First-principles data

## Mg<sub>4</sub>AuZn<sub>3</sub> [R-3m]
PET-MAD-S 1.6 (machine-learned potential) results
formation energy: -0.23 eV per atom

## Co<sub>2</sub>Pd<sub>3</sub> [R-3m], neutral Pd vacancy (VPd) (next to 3 Co and 9 Pd), 35-atom cell, Pd-rich
r²SCAN results
remark: doubtful: the cells may differ in a second way, such as a distortion that only some of them made, so their differences needn't come from the stated change
formation energy: 1.27 eV

## Ga2GeTe [I-42d], (110) surface, 16.8 Å film
LDA results
ionization energy: 4.76 eV

## AgHg<sub>2</sub>TlS<sub>4</sub> [I-42m]
r2SCAN0 results
remark: doubtful
theoretical widest gap near the Fermi level: 1.190 eV
theoretical gap between filled and empty levels: 1.190 eV

## NaCl-type neptunium nitride, (001) face, 4.8 Å film
HSE results
remark: doubtful: it includes the strain energy of another functional's geometry
surface energy: 0.82 J/m²

## In<sub>3</sub>Te [Pnma], (110) face, 8.8 Å film
WC results
remark: doubtful: it includes the strain energy of another functional's geometry
surface energy: 0.33 J/m²

## strontium zirconate [C2/c], (001) face, 8.3 Å film
r²SCAN results
surface energy: 1.01 J/m²

## Cs<sub>2</sub>NaYbCl<sub>6</sub> [Fm-3m], Sr incorporated on the Na sublattice (SrNa), 1 in 4
r²SCAN results
substitution energy: 1.16 eV

## SnGe<sub>3</sub>C<sub>2</sub> [P3m1], neutral Ge vacancy (VGe) (site 1 of 3), 24-atom cell, from the pure elements
GGA-PBEsol results
formation energy: 0.26 eV

## Mg<sub>5</sub>Al<sub>9</sub> [R-3m], neutral interstitial Mg (Mg<sub>i</sub>), 56-atom cell
GGA-PBEsol results
density of states within about 0.4 eV of the Fermi level: 0.400 states/eV per atom

## iridium [I4/mmm]
r²SCAN results
lattice constant a: 2.720 Å
lattice constant c: 3.841 Å

## CaNi<sub>4</sub>Au<sub>8</sub> [C2/m], Cu incorporated on the Au sublattice (CuAu) (14-fold site), 1 in 16
PET-OMAD-S (machine-learned potential) results
substitution energy: 0.22 eV